Simulation summary

## monoclinic hafnium oxide, (S(O)–Ta(Hf)) defect complex, charge -1, spin 1, on the O site with 3 Hf at a mean 2.08 Å, about C1 symmetry, nucleus: O with 3 Hf at 2.12 to 2.24 Å and 1 Ta at 2.16 Å, 2.16 Å from the atom with the most spin
r2SCAN on HSE06 geometries results
remark: in a test radical the isotropic part was over 25% off the all-electron value
isotropic ¹⁷O hyperfine coupling a: -3.24 MHz
axial ¹⁷O hyperfine coupling b (A∥ = a + 2b): -2.56 MHz